Simulation summary

1T-PtSSe, P3m1 order with 50% unlike pairs / LDA (remark: doubtful) / density of states within about 0.4 eV of the Fermi energy: 0.208 states/eV per atom
lithium silver chloride (Li5AgCl6) (C2/m, No. 12), +2% biaxial strain in the (010) plane / LDA / largest Cl–ligand distance in the first coordination shell: 2.667 Å / (010) out-of-plane strain: -1.524 %